DFT results

With r2SCAN, we obtain for In2AlNSb2 in P3m1 (2 GPa) a volume strain εV of -3.276 %.
With r2SCAN, we obtain for NaAlAsH in P63mc (9 GPa) a volume strain εV of -16.10 %.
With HSE06, we obtain for AuGaO2 in R-3m (5 GPa) a volume strain εV of -2.716 %.
Calculations on InGaAl2N4 in R-3m (5 GPa) with r2SCAN yield a volume strain εV of -1.959 %.
With HSE06, we obtain for Pb2SSe in I41/amd (at 2 GPa) a volume strain εV of -3.394 %.
With r2SCAN, we obtain for ilmenite-type ZnSiO3 in R-3 (at 10 GPa) a volume strain εV of -4.146 %.
Calculations on SnGe3O6 in R3 (1.5 GPa) with r²SCAN+rVV10 yield a volume strain εV of -4.106 %.
With HSE06, we obtain for In3Al4P4As3 in R3m (at 2 GPa) a volume strain εV of -2.516 %.
With HSE06, we obtain for kesterite silver zinc tin sulfide (2 GPa) a volume strain εV of -3.180 %.
Calculations on In3GaSe3S in R3m (2 GPa) with r²SCAN+D3(BJ) yield a volume strain εV of -5.758 %.
With r2SCAN, we obtain for Mg2SeTe in P3m1 (at 6 GPa) a volume strain εV of -10.63 %.
Calculations on Sr2AlO3H in I4mm (12 GPa) with r2SCAN yield a volume strain εV of -8.902 %.
Calculations on Al2NP in R3m (5 GPa) with r2SCAN yield a volume strain εV of -3.733 %.
Calculations on SrNiSeO6 in P312 (6 GPa) with r2SCAN yield a volume strain εV of -4.520 %.
With r2SCAN, we obtain for 2H-SiGe (3 GPa) a volume strain εV of -3.237 %.
With HSE06, we obtain for 4H-zinc sulphide (2.5 GPa) (remark: doubtful: the cell may not be fully relaxed) a volume strain εV of -3.388 %.
Calculations on Ag5Al in P4/mmm (3 GPa) with r2SCAN yield a volume strain εV of -2.615 %.
With r2SCAN, we obtain for GeSiC2 in P-4m2 (2 GPa) a volume strain εV of -0.933 %.
With r2SCAN, we obtain for delta-Pd2Al3 in P-3m1 (1.5 GPa) a volume strain εV of -1.031 %.
With PBEsol, we obtain for Nd2AuZnSi2 in P-6m2 (at 6 GPa) a volume strain εV of -7.242 %.
With HSE06+D3, we obtain for SiBr4 in I-42m (at 1 GPa) a volume strain εV of -14.05 %.
With r²SCAN+rVV10, we obtain for TiSnPtSe6 in P312 (1.5 GPa) a volume strain εV of -4.694 %.
With r2SCAN, we obtain for silver aluminium sulfide in P-4m2 (1.5 GPa) a volume strain εV of -1.994 %.
Calculations on Ni2B in I4/mcm (at 3 GPa) with r2SCAN yield a volume strain εV of -1.056 %.